At the DFT-r2SCAN level, CsLiMgH4 (cesium lithium magnesium hydride) (No. 6) shows a net magnetic moment μ of 0.00 μB per atom. At the r2SCAN+rVV10 level, Ge2MoS7 (No. 12) shows a net magnetic moment μ of 0.00 μB per atom.